DFT results

- bare (0001)-oriented α-Al2O3 substrate, ordered monolayer of the sulfonic acid C18H38O3S (R-SO3H → RSO3* + H*, R = octadecyl, H* on a surface anion), coverage 3.41 molecules nm⁻², 2 per surface cell: rev-vdW-DF2 (remark: this kind of calculation missed its lab check) height of the monolayer's topmost atom above that of the uncoated surface, excluding hydrogen atoms 17.4 Å
- pristine Co(0001), ordered monolayer of the alkyne C10H18 (R-C≡CH → RCC* + ½ H2, R = octyl), coverage 5.44 molecules nm⁻², 2 per surface cell: rev-vdW-DF2 (remark: this kind of calculation missed its lab check) height of the monolayer's topmost atom above that of the uncoated surface, excluding hydrogen atoms 11.0 Å
- α-quartz SiO2(0001) surface with a geminal silanol density of 9.7 nm⁻², ordered monolayer of the silanetriol C4H12O3Si (O-H* + R-Si(OH)3 → O-Si(OH)2R* + H2O, R = butyl), coverage 4.87 molecules nm⁻², 1 per surface cell: rev-vdW-DF2 (remark: this kind of calculation missed its lab check; the silanes aren't cross-linked; includes a rearrangement of the surface) height of the monolayer's topmost atom above that of the uncoated surface, excluding hydrogen atoms 7.0 Å
- bare Cu(100), ordered monolayer of the amine C8H19N (R-NH2 → RNH2*, R = octyl), 4.51 molecules per nm², 2 per cell: rev-vdW-DF2 (remark: this kind of calculation missed its lab check; not every molecule is bonded to the surface) height of the monolayer's topmost atom above that of the uncoated surface, excluding hydrogen atoms 11.0 Å
- pristine m-HfO2(001), ordered monolayer of the phosphonic acid C4H11O3P (R-PO(OH)2 → RPO3H* + H*, R = butyl, H* on a surface anion), coverage 2.53 molecules nm⁻², 2 per surface cell: rev-vdW-DF2 (remark: this kind of calculation missed its lab check; protons moved, so the layer isn't quite the equation's product; includes a rearrangement of the surface) height of the monolayer's topmost atom above that of the uncoated surface, excluding hydrogen atoms 4.8 Å
- bare (101) surface of anatase TiO2, ordered monolayer of the carboxylic acid C7H6O2 (R-COOH → RCOO* + H*, R = phenyl, H* on a surface anion), coverage 2.58 molecules nm⁻², 1 per surface cell: rev-vdW-DF2 (remark: this kind of calculation missed its lab check) height of the monolayer's topmost atom above that of the uncoated surface, excluding hydrogen atoms 4.5 Å
- hydrogen-terminated silicon (100) 2×1 surface with one hydrogen atom on every dimer atom, ordered monolayer of the alkyne C8H6 (Si-H* + R-C≡CH → Si-CH=CHR*, R = phenyl), coverage 3.38 molecules nm⁻², 2 per surface cell: rev-vdW-DF2 (remark: this kind of calculation missed its lab check) height of the monolayer's topmost atom above that of the uncoated surface, excluding hydrogen atoms 6.0 Å
- pristine Pt(111), ordered monolayer of the thiol C12H26S (R-SH → RS* + ½ H2, R = dodecyl), coverage 4.28 molecules nm⁻², 2 per surface cell: rev-vdW-DF2 (remark: this kind of calculation missed its lab check) height of the monolayer's topmost atom above that of the uncoated surface, excluding hydrogen atoms 13.7 Å
- pristine m-ZrO2(-111), ordered monolayer of the amine C8H19N (R-NH2 → RNH2*, R = octyl), coverage 4.51 molecules nm⁻², 2 per surface cell: rev-vdW-DF2 (remark: this kind of calculation missed its lab check) height of the monolayer's topmost atom above that of the uncoated surface, excluding hydrogen atoms 9.8 Å
- pristine W(110), ordered monolayer of the amine C8H19N (R-NH2 → RNH2*, R = octyl), coverage 4.04 molecules nm⁻², 2 per surface cell: rev-vdW-DF2 (remark: this kind of calculation missed its lab check) height of the monolayer's topmost atom above that of the uncoated surface, excluding hydrogen atoms 9.2 Å
- pristine Mo(110), ordered monolayer of the carboxylic acid C13H23F3O2 (R-COOH → RCOO* + ½ H2, R = 12,12,12-trifluorododecyl), coverage 3.58 molecules nm⁻², 1 per surface cell: rev-vdW-DF2 (remark: this kind of calculation missed its lab check; a carboxylate has bent over, and binds through its carbon too) height of the monolayer's topmost atom above that of the uncoated surface, excluding hydrogen atoms 12.9 Å
- bare Ru(0001), ordered monolayer of the phosphonic acid C8H19O3P (R-PO(OH)2 → RPO3* + H2, R = octyl), 3.97 molecules per nm², 1 per cell: rev-vdW-DF2 (remark: this kind of calculation missed its lab check) height of the monolayer's topmost atom above that of the uncoated surface, excluding hydrogen atoms 10.4 Å
- uncoated TiN(100) substrate, ordered monolayer of the phosphonic acid C2H7O3P (R-PO(OH)2 → RPO3H* + ½ H2, R = ethyl), coverage 4.48 molecules nm⁻², 2 per surface cell: rev-vdW-DF2 (remark: this kind of calculation missed its lab check) height of the monolayer's topmost atom above that of the uncoated surface, excluding hydrogen atoms 5.3 Å
- pristine m-WO3(001), ordered monolayer of the carboxylic acid C9H18O2 (R-COOH → RCOO* + H*, R = octyl, H* on a surface anion), coverage 3.69 molecules nm⁻², 2 per surface cell: rev-vdW-DF2 (remark: this kind of calculation missed its lab check; protons moved, so the layer isn't quite the equation's product) height of the monolayer's topmost atom above that of the uncoated surface, excluding hydrogen atoms 7.7 Å
- pristine Ta(110), ordered monolayer of the phosphonic acid C18H39O3P (R-PO(OH)2 → RPO3H* + ½ H2, R = octadecyl), coverage 5.21 molecules nm⁻², 2 per surface cell: rev-vdW-DF2 (remark: this kind of calculation missed its lab check) height of the monolayer's topmost atom above that of the uncoated surface, excluding hydrogen atoms 24.3 Å
- bare GaN(10-10), ordered monolayer of the thiol C18H38S (R-SH → RS* + H*, R = octadecyl, H* on a surface anion), 3.04 molecules per nm², 1 per cell: rev-vdW-DF2 (remark: this kind of calculation missed its lab check) height of the monolayer's topmost atom above that of the uncoated surface, excluding hydrogen atoms 14.1 Å